Formula; Space group; Case; Functional; Remark; Result
β-Si3N4; P63/m; C on Si's site next to C on Si's site, net spin 1 μB at charge +1 and 0 μB at charge 0, in a metastable form at charge 0; DFT-r2SCAN; "the pair isn't bound at some charges; such energies were too low in their lab check"; "vertical emission energy for recombination of a conduction band electron with the defect in charge state +1 3.21 eV; Franck-Condon photoionization energy for hole release from charge +1 1.78 eV"
hexagonal boron nitride; -; (N(B) + Al(B)) complex, at the measured lattice, charge +1, spin 1/2, about C1 symmetry, nucleus: N with 3 N at 1.34 to 1.40 Å, part of the defect and with the most spin; PBEsol on HSE06 geometries; -; "¹⁴N Fermi contact hyperfine constant 24.5 MHz; ¹⁴N dipolar HFCC A_dip (A∥ = A_iso + 2A_dip) 26.5 MHz; ¹⁴N NQCC -5.81 MHz; ∫(ρ↑ − ρ↓) dV over the atom's Voronoi cell 0.387 electrons"
the aqueous conversion of [WF(OH)3(H2O)2] (distorted octahedral, triplet) to [WF(OH)3(H2O)] (trigonal bipyramidal, triplet); -; balanced by liquid water; LC-ωPBE-D3(BJ)/SMD//B3LYP-D4 with no outer waters; not checked against measurements; ΔG° at 25 °C -0.1 kJ/mol
a-GaZnO (Ga:Zn = 1:2); -; "O atom (bonded to 1 Ga and 3 Zn; 3.13 Å from the defect) at an O vacancy holding one H (charge -1; as H on metal; the missing O was bonded to 1 Ga and 3 Zn; nearest metals Zn at 1.7 Å, Ga at 1.9 Å, Zn at 1.9 Å, Zn at 2.0 Å and Zn at 3.5 Å)"; LAK on r2SCAN geometries; "such values missed their lab check; a learned potential made the glass; it may ionize in a larger cell; metals trap two of the electrons, and in HSE06 such forms are almost never as stable as charge +1"; ¹⁷O QCC (C_Q) -2.52 MHz
α-cristobalite SiO2(101) at a hydroxyl coverage of 4.9 nm⁻² (one OH per silanol Si); -; "reaction O-GeI3* + H → O-GeI2* + HI (ligand's removal by a hydrogen atom; following O-H* + GeI4 → O-GeI3* + HI; the grafted Ge is bonded to one O of the surface), calculated in a cell of 1.63 square nanometers"; rev-vdW-DF2//r2SCAN+rVV10; not checked against measurements; "E_rxn (non-interacting reactants to non-interacting products) -0.84 eV; energy of reaction with all products still adsorbed, relative to the isolated reactants -1.19 eV; E_des of the gas-phase product 0.35 eV"
MgZnO2; Pmc21; Ni on Mg's site, an ordered alloy, in the growth that favours it most, with chemical potentials relative to the elements of 0 eV for Ni and -3.41 eV for Mg; r2SCAN with HSE06 band edges; "the host itself is unstable; the chemical potentials are unsure; not checked against measurements"; "charge-state +1 formation energy (EF at the VB maximum) -1.20 eV; charge-state 0 formation energy (EF at the VB maximum) 0.70 eV; charge-state -1 formation energy (EF at the VB maximum) 5.23 eV; formation energy for EF in the middle of the band gap 0.70 eV"
bare Si(100)-p(2×2) surface with asymmetric dimers; -; one impact of a neutral 25 eV Kr atom, incident at 90° to the surface plane, undeflected path 1.79 and 0.84 Å from Si atoms at the top and 1.4 Å below it, respectively, target temperature 0 K, depth increasing inward from the highest host atom; r2SCAN molecular dynamics; one trajectory, not a mean; potential energy change ΔV at 461.9 fs along the trajectory 8.17 eV
SiCl2SiCl3–Cl bond-breaking step Si2Cl6* → SiCl2SiCl3* + Cl* on Si-terminated CoSi2(111) with 0.7 iPr-dad nm⁻² preadsorbed; -; 1.49 nm² cell, iPr-dad: 1,4-diisopropyl-1,4-diazabutadiene; rev-vdW-DF2; this method missed its lab check on clean surfaces' barriers; "activation energy from the adsorbed reactant 0.88 eV; ETS − E(gas-phase reactant) 0.19 eV"